Simulation summary

Task: estimate the r²SCAN result for ZrNbMn₂Ge₂ (#99).
Answer: enthalpy of formation -0.5 eV atom⁻¹

Task: estimate the DFT-LDA result for Ga₃AlPBi₃ (#25) (remark: doubtful: it includes the strain energy of another functional's geometry).
Answer: enthalpy of formation 0.0 eV atom⁻¹

Q: What does r²SCAN give for MgCu₅Sn (#123)?
A: The enthalpy of formation is 0.1 eV atom⁻¹.

Q: What does RPA@r2SCAN give for Ti₄FeC₂N₃ (#160)?
A: The enthalpy of formation is -1.1 eV atom⁻¹.

Q: What does TPSS give for In4SnC2Se (P-6m2) (remark: doubtful: it includes the strain energy of another functional's geometry)?
A: The enthalpy of formation is 0.5 eV atom⁻¹.

Q: What does GGA-PBEsol give for Y₂MnPt₃Si₄ (#115)?
A: The enthalpy of formation is -1.0 eV atom⁻¹.

Task: estimate the PET-OMat-S (machine-learned potential) result for LiTbNiSn (#216).
Answer: enthalpy of formation -0.6 eV atom⁻¹

Task: estimate the PET-OMat-S (machine-learned potential) result for La₄Y₂C₃Se₃ (#12).
Answer: enthalpy of formation -1.1 eV atom⁻¹